Within r2SCAN+rVV10, KAuS3 [C2/c] is found to have a mean electron effective mass of 0.99 m_e. Within r2SCAN+rVV10, Ag2SnTe3 [Cmc21] is found to have a mean electron effective mass of 0.07 m_e. Ba3Te4O11 [#2] was studied in DFT (r2SCAN), where its mean electron effective mass equals 2.80 m_e. Within r2SCAN+rVV10, C44H22F4N4 [#2] is found to have a mean electron effective mass of 2.30 m_e. Within r2SCAN+rVV10, C4H3NO4S4 [#14] is found to have a mean electron effective mass of 3.10 m_e. Within DFT (r2SCAN), Rb(H2SeO3)(HSeO3) [#19] is found to have a mean electron effective mass of 8.80 m_e. Within r2SCAN+rVV10, BiTe2Br4 [#2] is found to have a mean electron effective mass of 2.00 m_e. Within DFT (r2SCAN), YbTaF7 [#11] is found to have a mean electron effective mass of 13.00 m_e. Within DFT (r2SCAN), NaPr(SeO4)2 [#2] is found to have a mean electron effective mass of 0.61 m_e. Cs2CaPaSe4 [#10] was studied in r2SCAN+rVV10, where its mean electron effective mass equals 1.30 m_e. C6H2O2N2Cl2 [#2] was studied in r2SCAN+rVV10, where its mean electron effective mass equals 2.70 m_e. CaMgGeO4 olivine was studied in DFT (r2SCAN), where its mean electron effective mass equals 0.44 m_e. Within r2SCAN+U+rVV10, Mg2CoBr6 [P-31m] is found to have a mean electron effective mass of 16.00 m_e. ZrAl8C7 [R-3m] was studied in HSE06 + spin-orbit coupling, where its mean electron effective mass equals 0.42 m_e. CeHS [#194] was studied in DFT (r2SCAN), where its mean electron effective mass equals 0.56 m_e. Ba2InWO6 [#139] was studied in r2SCAN+U, where its mean electron effective mass equals 2.60 m_e.